Simulation summary

According to MACE-MPA-0 (machine-learned potential), cubic ZrCuIn [F-43m] has a min. optical phonon freq. at Γ (imag. as negative) of 129.9 cm^-1. At the GGA-PBEsol level, monoclinic Cs<sub>2</sub>KRbAu<sub>2</sub>P<sub>2</sub> [Pm] (at a pressure of 8 GPa) shows a min. optical phonon freq. at Γ (imag. as negative) of 50.17 cm^-1. According to PET-OMat-S (machine-learned potential), orthorhombic CdPtSn<sub>2</sub>O<sub>6</sub> [Cmmm] (at a pressure of 3 GPa) has a min. optical phonon freq. at Γ (imag. as negative) of 67.30 cm^-1. According to GFN1-xTB (tight binding), tetragonal In<sub>3</sub>BP<sub>4</sub> [P-4m2] has a min. optical phonon freq. at Γ (imag. as negative) of 34.46 cm^-1. At the PET-OMAD-S (machine-learned potential) level, VWGe2Si2 [P4mm] shows a min. optical phonon freq. at Γ (imag. as negative) of 136.1 cm^-1. At the GGA-PBEsol level, ZnNbF6 [P312] (at 20 GPa) shows a min. optical phonon freq. at Γ (imag. as negative) of 102.3 cm^-1. According to PET-OMat-S (machine-learned potential), tetragonal Mg<sub>6</sub>AuZn [I4/mmm] has a min. optical phonon freq. at Γ (imag. as negative) of 44.74 cm^-1. According to r²SCAN, rhombohedral Hg<sub>2</sub>Zn<sub>3</sub>S<sub>3</sub>Te<sub>2</sub> [R3m] has a min. optical phonon freq. at Γ (imag. as negative) of 16.90 cm^-1. According to HSE, CrB-type TaB (+1.6% biaxial (001) strain at constant perpendicular cell length) has a min. optical phonon freq. at Γ (imag. as negative) of 154.7 cm^-1. At the PET-MAD-S 1.6 (machine-learned potential) level, tetragonal VCuAl<sub>2</sub> [P4/mmm] shows a min. optical phonon freq. at Γ (imag. as negative) of 189.7 cm^-1. According to GGA-PBEsol, CrB-type NiB (strained +6.75% in shear between [100] and [010]) has a min. optical phonon freq. at Γ (imag. as negative) of 210.1 cm^-1. According to r²SCAN, trigonal In<sub>2</sub>GaAl<sub>3</sub>Sb<sub>6</sub> [P31m] has a min. optical phonon freq. at Γ (imag. as negative) of 42.43 cm^-1. According to HSE06+D3(BJ), rhombohedral SiSTe [R-3m] (under biaxial strain of +1.5% in the (0001) plane) has a min. optical phonon freq. at Γ (imag. as negative) of 31.57 cm^-1. At the GGA-PBEsol level, orthorhombic Co<sub>2</sub>Sn<sub>3</sub>Pb [Fmm2] (at a pressure of 8 GPa) shows a min. optical phonon freq. at Γ (imag. as negative) of 106.5 cm^-1. According to HISS+SOC, trigonal Y<sub>3</sub>AsTe<sub>2</sub> [P-3m1] has a min. optical phonon freq. at Γ (imag. as negative) of 84.15 cm^-1. According to r²SCAN, tetragonal Na<sub>2</sub>LiAsSe<sub>4</sub> [I-4] has a min. optical phonon freq. at Γ (imag. as negative) of 39.03 cm^-1. According to LDA+SOC, tetragonal Li<sub>2</sub>TlPO<sub>4</sub> [I-42m] (uniaxially strained by -1% along [100]) has a min. optical phonon freq. at Γ (imag. as negative) of 61.60 cm^-1. At the GGA-PBEsol level, rhombohedral NaAgF<sub>6</sub> [R-3] (uniaxially strained by +2% along [1-100]) shows a min. optical phonon freq. at Γ (imag. as negative) of 73.41 cm^-1, an average electronic part of the relative permittivity of 2.725 and a direction-averaged n(0) of 1.651. At the PET-OMat-S (machine-learned potential) level, Pd3PtAg2S6 [P-3m1] shows a min. optical phonon freq. at Γ (imag. as negative) of 56.94 cm^-1. According to GGA-PBEsol, orthorhombic ordered Ge<sub>0.5</sub>Si<sub>2.5</sub>C [Pmm2] (+3.6% axial strain along [100] at fixed cross-section) has a min. optical phonon freq. at Γ (imag. as negative) of 97.23 cm^-1. According to PET-OMAD-S (machine-learned potential), Ru2GeSb [Pmc21] has a min. optical phonon freq. at Γ (imag. as negative) of 89.60 cm^-1. At the HSE level, L12 Pt<sub>3</sub>Ni (remark: doubtful) shows a min. optical phonon freq. at Γ (imag. as negative) of 116.7 cm^-1. At the GGA-PBEsol level, InGa2SbN4 [R3m] shows a min. optical phonon freq. at Γ (imag. as negative) of -33.44 cm^-1. According to GGA-PBEsol, orthorhombic SnS [Pnma] (-2.25% axial strain along [010] at fixed cross-section) has a min. optical phonon freq. at Γ (imag. as negative) of 37.41 cm^-1.